V₃Co₂Pt₃ (No. 47)
functional: r²SCAN
mean Bader basin volume (V): 9.8 Å³
mean Bader basin volume (Co): 11.6 Å³
mean Bader basin volume (Pt): 18.0 Å³

Rb3BaBi(P2O7)2 (P21)
functional: r²SCAN
mean Bader basin volume (Rb): 27.3 Å³
mean Bader basin volume (Ba): 24.5 Å³
mean Bader basin volume (Bi): 18.2 Å³
mean Bader basin volume (P): 2.9 Å³
mean Bader basin volume (O): 17.4 Å³

C₂₁H₁₅BrOS (No. 2)
functional: r²SCAN+rVV10
mean Bader basin volume (C): 10.7 Å³
mean Bader basin volume (H): 6.5 Å³
mean Bader basin volume (O): 13.9 Å³
mean Bader basin volume (S): 26.2 Å³
mean Bader basin volume (Br): 37.7 Å³

Rb2CeU3O12 (R-3m)
functional: r²SCAN
mean Bader basin volume (Rb): 31.7 Å³
mean Bader basin volume (Ce): 16.0 Å³
mean Bader basin volume (U): 14.3 Å³
mean Bader basin volume (O): 17.8 Å³

BiCoRuO₆ (No. 149)
functional: r²SCAN+U
mean Bader basin volume (Bi): 16.2 Å³
mean Bader basin volume (Co): 7.0 Å³
mean Bader basin volume (Ru): 9.6 Å³
mean Bader basin volume (O): 12.0 Å³

La₄PtAl₁₂ (No. 229)
functional: r²SCAN
mean Bader basin volume (La): 22.4 Å³
mean Bader basin volume (Pt): 36.3 Å³
mean Bader basin volume (Al): 19.0 Å³

MnCoGe (No. 62)
functional: r²SCAN
mean Bader basin volume (Mn): 11.3 Å³
mean Bader basin volume (Co): 12.5 Å³
mean Bader basin volume (Ge): 15.1 Å³

PbYb2Se4 (Pnma)
functional: r²SCAN+rVV10
mean Bader basin volume (Pb): 25.0 Å³
mean Bader basin volume (Yb): 15.4 Å³
mean Bader basin volume (Se): 32.9 Å³

Mn4CrTe8 (C2/m)
functional: r²SCAN+rVV10
mean Bader basin volume (Mn): 12.8 Å³
mean Bader basin volume (Cr): 12.2 Å³
mean Bader basin volume (Te): 33.7 Å³

PdPtGe₂ (No. 31)
functional: r²SCAN
mean Bader basin volume (Pd): 16.6 Å³
mean Bader basin volume (Pt): 19.6 Å³
mean Bader basin volume (Ge): 14.5 Å³

Sc₆PtAs₂S₃ (No. 12)
functional: r²SCAN
mean Bader basin volume (Sc): 10.8 Å³
mean Bader basin volume (Pt): 30.3 Å³
mean Bader basin volume (As): 28.7 Å³
mean Bader basin volume (S): 25.8 Å³

K₂HoErTe₄ (No. 10)
functional: r²SCAN+rVV10
mean Bader basin volume (K): 22.1 Å³
mean Bader basin volume (Ho): 17.4 Å³
mean Bader basin volume (Er): 17.1 Å³
mean Bader basin volume (Te): 49.0 Å³

chromium trioxide (CrO₃) (No. 15)
functional: r²SCAN+rVV10
mean Bader basin volume (Cr): 7.2 Å³
mean Bader basin volume (O): 16.4 Å³

Ba₂CdBiP (No. 11)
functional: r²SCAN+rVV10
mean Bader basin volume (Ba): 31.0 Å³
mean Bader basin volume (Cd): 28.4 Å³
mean Bader basin volume (Bi): 54.4 Å³
mean Bader basin volume (P): 37.2 Å³

Sc₂CoP (No. 11)
functional: r²SCAN
mean Bader basin volume (Sc): 11.2 Å³
mean Bader basin volume (Co): 20.0 Å³
mean Bader basin volume (P): 23.3 Å³

Sc₂MgIr₃ (No. 65)
functional: r²SCAN
mean Bader basin volume (Sc): 9.2 Å³
mean Bader basin volume (Mg): 5.0 Å³
mean Bader basin volume (Ir): 24.0 Å³

Y₃PtAg₂ (No. 164)
functional: r²SCAN
mean Bader basin volume (Y): 16.1 Å³
mean Bader basin volume (Pt): 33.6 Å³
mean Bader basin volume (Ag): 27.3 Å³

monoclinic silver dimolybdate (No. 14)
functional: r²SCAN
mean Bader basin volume (Ag): 18.5 Å³
mean Bader basin volume (Mo): 9.2 Å³
mean Bader basin volume (O): 13.3 Å³

Tl3AsSeS3 (P63)
functional: r²SCAN+rVV10
mean Bader basin volume (Tl): 35.1 Å³
mean Bader basin volume (As): 14.4 Å³
mean Bader basin volume (Se): 28.6 Å³
mean Bader basin volume (S): 27.9 Å³

SmRh₃Si₂ (No. 191)
functional: r²SCAN
mean Bader basin volume (Sm): 17.8 Å³
mean Bader basin volume (Rh): 18.5 Å³
mean Bader basin volume (Si): 11.7 Å³

Ca₂RhC₂ (No. 164)
functional: r²SCAN
mean Bader basin volume (Ca): 14.7 Å³
mean Bader basin volume (Rh): 29.3 Å³
mean Bader basin volume (C): 16.3 Å³

NiMn3O8 (R-3m)
functional: r²SCAN+U
mean Bader basin volume (Ni): 6.7 Å³
mean Bader basin volume (Mn): 6.8 Å³
mean Bader basin volume (O): 12.7 Å³

C₁₄H₁₅N₃S (No. 2)
functional: r²SCAN+rVV10
mean Bader basin volume (C): 10.1 Å³
mean Bader basin volume (H): 6.2 Å³
mean Bader basin volume (N): 13.6 Å³
mean Bader basin volume (S): 31.8 Å³

Pd2CuAg6 (C2/m)
functional: r²SCAN
mean Bader basin volume (Pd): 16.7 Å³
mean Bader basin volume (Cu): 13.3 Å³
mean Bader basin volume (Ag): 16.3 Å³